First-principles data

PET-OMat-S+D3(BJ) (machine-learned potential) predicts that AlGaPSb [P2/m, monoclinic] has a Debye temperature (elastic) of 268.3 K. PET-OMat-S (machine-learned potential) gives the (010) face of Nb3TaAs2P2 [Cm, monoclinic] (5.1 Å thick layer) a specific surface energy of 2.35 J/m2. r2SCAN+SOC predicts that the (110) face of Ir4Ti4Zr5 [I4/m, tetragonal] (7.5 Å thick layer) has a work function φ of 3.42 eV. r2SCAN predicts that the (100) face of TaZn2N3 [Cmc2_1, orthorhombic] (4.9 Å thick layer) has an E_vac − E_VBM of 5.58 eV. r2SCAN+rVV10 predicts that the (010) face of Ge2Sb2SeTe4 [Cm, monoclinic] (11.8 Å thick layer) has an electron affinity χ of 3.98 eV. r2SCAN gives the (100) surface of Au3Ag [I4/mmm] (8.1 Å film) a work function φ of 4.79 eV. rMS-RPBEl gives a Cu-for-vanadium substitution (Cu(V)) in vanadium aluminium carbide MAX phase [P6_3/mmc, hexagonal] (1/16 substitution) a density of states N(E) averaged over approximately EF ± 0.4 eV of 0.534 states/eV per atom. MVS predicts that the (010) face of Mg2SrO3 [Immm, orthorhombic] (4.1 Å thick layer) has an electron affinity χ of 1.08 eV.